DFT results

crystal & symmetry & case & theory & result \\
\hline
orthorhombic ZnSiN2 & Pna21, no. 33 & (010)-plane biaxial strain: +1% & DFT (PBE) & longest N bond length in the first coordination shell 1.771 angstrom; strain component in the direction normal to (010) -0.651 % \\
InGaAlN3 & Cc, no. 9 & (100)-plane biaxial strain: -1.2% & DFT (PBEsol) & longest N bond length in the first coordination shell 2.159 angstrom; strain component in the direction normal to (100) 0.937 % \\
NbVN2 & Pmma & +0.5% biaxial strain in the (010) plane & DFT (PBE) & longest N bond length in the first coordination shell 2.167 angstrom; strain component in the direction normal to (010) -0.289 % \\
InGaNAs & Pmm2, no. 25 & (100)-plane biaxial strain: -3% & DFT (PBEsol) & longest N bond length in the first coordination shell 2.189 angstrom; strain component in the direction normal to (100) 3.751 % \\
TaNb2CN2 & C2, no. 5 & (100)-plane biaxial strain: +3.6% & DFT (LDA) & longest N bond length in the first coordination shell 2.314 angstrom; strain component in the direction normal to (100) -2.332 % \\
B2NP & C2/m & at 0.5 GPa & PBE+D3(BJ) & longest N bond length in the first coordination shell 1.548 angstrom; relative change in volume ΔV/V0 -1.643 % \\
Zr7C3N4 & C2/m & +1.6% biaxial strain in the (001) plane & DFT (PBE) & longest N bond length in the first coordination shell 2.384 angstrom; strain component in the direction normal to (001) -0.881 % \\
TaNb2N3 & Amm2, no. 38 & uniaxial [010] strain of +3% & DFT (PBEsol) & longest N bond length in the first coordination shell 2.242 angstrom; avg. transverse strain εT -0.678 % \\
Hf3AlN & Cmcm & +1.5% biaxial strain in the (001) plane & DFT (PBE) & longest N bond length in the first coordination shell 2.264 angstrom; strain component in the direction normal to (001) -1.066 % \\
WMoN2 & Pmm2, no. 25 & (100)-plane biaxial strain: -3% & DFT (PBE) & longest N bond length in the first coordination shell 2.174 angstrom; strain component in the direction normal to (100) 2.320 % \\
WMo6CrN8 & Pm & -1% biaxial strain in the (001) plane & DFT (LDA) & longest N bond length in the first coordination shell 2.201 angstrom; strain component in the direction normal to (001) 0.564 % \\
Ge3Si3N8 & Pm, no. 6 & (100)-plane biaxial strain: -1.5% & DFT (PBEsol) & longest N bond length in the first coordination shell 1.847 angstrom; strain component in the direction normal to (100) 1.220 % \\
In5GaN6 & Cm, no. 8 & uniaxial [001] strain of -1.6% & DFT (LDA) & longest N bond length in the first coordination shell 2.160 angstrom; avg. transverse strain εT 0.545 % \\
Al3B4N7 & Cm, no. 8 & at 6 GPa & r²SCAN+rVV10 & longest N bond length in the first coordination shell 1.577 angstrom; relative change in volume ΔV/V0 -11.06 % \\
GeSi2N4 & Pm & -1.6% uniaxial strain along [100] & DFT (PBEsol) & longest N bond length in the first coordination shell 1.831 angstrom \\
GeSi5N8 & Pm, no. 6 & uniaxial [001] strain of +2.4% & DFT (PBEsol) & longest N bond length in the first coordination shell 1.839 angstrom; avg. transverse strain εT -0.678 % \\
GeSn2N4 & P21/m, no. 11 & uniaxial [001] strain of +2% & DFT (PBEsol) & longest N bond length in the first coordination shell 2.069 angstrom; avg. transverse strain εT -0.693 % \\
ScInAl4N6 & Cm, no. 8 & (010)-plane biaxial strain: +1.5% & DFT (PBEsol) & longest N bond length in the first coordination shell 2.195 angstrom; strain component in the direction normal to (010) -1.149 % \\
Ti2N2ClBr & Pmm2, no. 25 & (001)-plane biaxial strain: -0.75% & PBE+D3(BJ) & longest N bond length in the first coordination shell 2.000 angstrom; strain component in the direction normal to (001) 0.607 % \\
Ga3AlN2P2 & Cmm2 & +2.4% biaxial strain in the (001) plane & DFT (PBEsol) & longest N bond length in the first coordination shell 2.072 angstrom; strain component in the direction normal to (001) -2.585 % \\
Nb2Ti2CN3 & Cmmm, no. 65 & - & DFT (PBEsol) & longest N bond length in the first coordination shell 2.226 angstrom \\
sinoite (Si2N2O) & - & - & DFT (PBEsol) & longest N bond length in the first coordination shell 1.734 angstrom \\
Ta3CN2 & Amm2 & +1.5% uniaxial strain along [010] & DFT (PBEsol) & longest N bond length in the first coordination shell 2.192 angstrom; avg. transverse strain εT -0.389 % \\
HfZrCN & P2/m, no. 10 & uniaxial [001] strain of -0.5% & DFT (PBEsol) & longest N bond length in the first coordination shell 2.302 angstrom; avg. transverse strain εT 0.113 % \\